DFT results

Compound	Symmetry	Case	Method	Remark	Result
CaS₃	Pmm2	-	DFT (PBEsol)	-	lattice constant a 4.175 Å; lattice constant b 5.143 Å; lattice constant c 3.887 Å; density 2.711 g/cm³; mean distance to the nearest neighbour 2.468 Å
Sn4GeC3	P-43m	-	vdW-DF-cx	doubtful: it includes the strain energy of another functional's geometry	formation energy 0.76 eV per atom
LiCoAl₂	Fm3̄m	-	DFT (r2SCAN)	-	density of states within about 0.2 eV of the Fermi level 0.532 states/eV per atom; mean Fermi velocity 5.363 10⁵ m/s; shear modulus (Hill average) 78.17 GPa; Young's modulus (Hill average) 192.3 GPa; elastic constant C11 177.2 GPa; elastic constant C12 89.58 GPa
gurimite (Ba₃V₂O₈)	-	-	DFT (r2SCAN)	-	magnetic moment 0.00 μB per atom
MgFeClBr3	-	sheet	DFT (PBEsol)	-	work function 5.19 eV
RhAl	R3̄m	on the lattice of CoAl	DFT (PBEsol)	-	density of states within about 0.2 eV of the Fermi level 0.541 states/eV per atom; mean Fermi velocity 6.552 10⁵ m/s; shear modulus (Hill average) 128.1 GPa; Young's modulus (Hill average) 342.8 GPa; elastic constant C11 557.7 GPa; elastic constant C12 205.2 GPa
YN	P6₃/mmc	-	LDA (VWN)	doubtful: it includes the strain energy of another functional's geometry	energy relative to the rocksalt structure 139.5 meV/atom
NiAs-type ZrTe	P63/mmc	-	MACE-MPA-0 (machine-learned potential)	without LO-TO splitting	highest zone-center phonon 202 cm⁻¹
luzonite Al₀.₂₅Ga₀.₇₅As	P4̄3m	-	PBE+D3	-	hole mass (harmonic mean over directions) 0.077 m_e
rocksalt LaP	-	+2.4% biaxial strain in the (001) plane	PET-OMat-S (machine-learned potential)	-	energy relative to the unstrained cell 15.63 meV/atom; mean in-plane stress, positive in tension 3.587 GPa
Ga₃P₂As	Cc	-	MACE-MPA-0+D3(BJ) (machine-learned potential)	-	formation energy -0.39 eV per atom
ZrCuSi₂	P4/nmm	-1% biaxial strain in the (001) plane	DFT (r2SCAN)	-	density of states within about 0.2 eV of the Fermi level 0.354 states/eV per atom; energy relative to the unstrained cell 2.370 meV/atom; mean in-plane stress, positive in tension -2.578 GPa
CoSe	P6₃/mmc	at 2 GPa	vdW-DF-C09	without LO-TO splitting	highest zone-center phonon 224 cm⁻¹
Sc3In2N5	I4/mmm	-	PET-OMat-S+D3(BJ) (machine-learned potential)	-	volume 11.9 Å³ per atom
RuIr	P-6m2	+1% biaxial strain in the (10-10) plane	DFT (PBEsol)	-	lattice constant c 4.350 Å; density 17.56 g/cm³; mean distance to the nearest neighbour 2.675 Å; shortest distance from Ir to its first shell of neighbours 2.675 Å; longest distance from Ir to its first shell of neighbours 2.735 Å; strain normal to the (10-10) plane -0.612 %
fluorite-type NiSi₂	-	-3% uniaxial strain along [001]	PET-OMAD-S (machine-learned potential)	-	energy relative to the unstrained cell 4.701 meV/atom; uniaxial stress, positive in tension -3.832 GPa
Fe2ScIn3S8	R-3m	+1.5% biaxial strain in the (0001) plane, other dimensions held	SevenNet-l3i5 (machine-learned potential)	-	energy relative to the unstrained cell 4.313 meV/atom; mean in-plane stress, positive in tension 2.025 GPa
MnFePt₆	P4/mmm	-	SevenNet-0 (machine-learned potential)	-	volume 15.0 Å³ per atom
WAl3N4	P2/m	-	DFT (PBE)	-	mean distance from the Al site to its 6 nearest neighbours 2.071 Å
GeSi₂N₄	Pm	-1.5% uniaxial strain along [010]	GFN1-xTB (tight binding)	-	calculated smallest direct gap 4.111 eV
ordered ZnGe₀.₅Si₀.₅N₂	Pc	-	DFT (PBEsol)	-	shortest distance from Zn to its first shell of neighbours 2.012 Å; longest distance from Zn to its first shell of neighbours 2.050 Å
FeTaS₄	P6̄m2	at 0.5 GPa	DFT (PBEsol)	-	magnetic moment 0.25 μB per atom
TaW5	Cmmm	-	SevenNet-l3i5 (machine-learned potential)	-	formation energy -0.08 eV per atom
Cs2Na2OBr2	I4/mmm	-	PBE+D3(BJ)	-	calculated band gap 0.97 eV